Calculated properties

| Crystal | Space group | System | Functional | Remark | Result |
|---|---|---|---|---|---|
| amorphous HfO2 with 6.7 OH per nm² | - | reaction O-[C5H13O2Si]* + Hf(NEtMe)4 → O-Hf(NEtMe)3* + [C5H13O2Si]NEtMe* (Hf(NEtMe)4 = tetrakis(ethylmethylamido)hafnium) at a full inhibitor layer of trimethoxy(propyl)silane (bound by Si(nPr)(OMe)3 + H* → SiC5H13O2* + CH4O; 2.5 per nm²), less one molecule per cell,, 1.19 nm² cell | HSE06-D3(BJ)//r2SCAN+rVV10 | not checked against measurements; an unconfirmed saddle; one patch of a glass that a learned potential made | apparent activation energy relative to the separated reactants 0.83 eV |
| a-SiCN:H with 21 at.% H (modeled as Si46N32C26H28) | - | reaction Si-H + H2O → Si-OH + H2 of one molecule with one Si-H bond, at one 1.49 Å bond picked as typical, with the attacked Si bonded to 1 H, 1 N and 2 C, and the leaving H to 1 Si, in the product | r2SCAN+rVV10 | the glass is a bond-switching model; other bonds change too | Bader charge on the attacked Si atom 2.94 e; Bader charge on the O atom of the molecule -1.40 e |
| NiSi | No. 62 | MnP-type, b < a < c, uniaxial tension along [110], all other stress components relaxed | DFT (r2SCAN) | the structure may change to another form before the highest stress | lateral strain normal to both the tensile axis and [001] at 12.8% elongation -6.1 %; lateral strain normal to both the tensile axis and [001] at 13.1% elongation -6.4 %; lateral strain normal to both the tensile axis and [001] at 13.8% elongation -6.4 %; lateral strain normal to both the tensile axis and [001] at 15% elongation -6.7 %; lateral strain normal to both the tensile axis and [001] at 17.5% elongation -7.1 % |
| breakdown of CHCCHCHCO already adsorbed on molybdenum (110) into CCHCHCO* and CH* | - | - | harmonic transition-state theory on r2SCAN+rVV10//rev-vdW-DF2 | the same calculation in rev-vdW-DF2 missed its lab check on barriers | 200 °C forward rate constant, log10(k/s⁻¹) 5.3; 300 °C forward rate constant, log10(k/s⁻¹) 6.7; 400 °C forward rate constant, log10(k/s⁻¹) 7.7; common logarithm of the rate constant of the back reaction in s⁻¹ per site, at 300 °C and unit coverages 3.6 |
| gas-phase dissociative electron attachment e⁻ + TiCl4(NMe3) → TiCl3(NMe3) + Cl⁻ | - | - | r2SCAN-D4//ωB97X-D3(BJ) | not checked against measurements | minimum energy thermochemically required for the reaction at 0 K -0.16 eV |
| gaseous MoO2(acac)2 | - | name: bis(acetylacetonato)dioxomolybdenum | binary-encounter-Bethe (BEB) theory on Hartree-Fock orbitals with an ωB97M-V threshold | not checked against measurements; Hartree-Fock's electronic state may differ from DFT's | peak total electron-impact ionisation cross-section 32.4 Å²; electron impact energy at maximum σ_ion 88 eV |
| dissociative attachment of an electron to an isolated Si(SiH3) molecule yielding SiH3⁻ and atomic Si | - | - | B2GP-PLYP-D3(BJ)//ωB97X-D3(BJ) | not checked against measurements | minimum energy thermochemically required for the reaction at 0 K 1.21 eV |
| AlH3/RuAl(100) (Al-terminated) | - | - | detailed balance with unit sticking on r2SCAN+rVV10//rev-vdW-DF2 | the same calculation in rev-vdW-DF2 missed its lab check on binding energies | log10(k_des/s⁻¹) at 200 °C -10.6; log10(k_des/s⁻¹) at 300 °C -5.8; log10(k_des/s⁻¹) at 400 °C -2.5 |